[r2SCAN with HSE06 band edges] rutile MgF2 (P42/mnm), Pb_Mg center: zero-phonon line for electron capture in charge state +1 = 6.56 eV, reorganisation energy λ for electron capture by a centre of charge +1 = 1.75 eV, ⟨ħω⟩ (e⁻ capture, initial q = +1) = 65 meV, lower limit on the Huang–Rhys factor for electron capture by a center of charge +1 = 26.7, configuration-coordinate crossing-point barrier for electron capture by the +1 charge state = 3.31 eV, free-to-bound emission linewidth at 300 K (electron capture in charge state +1) = 0.86 eV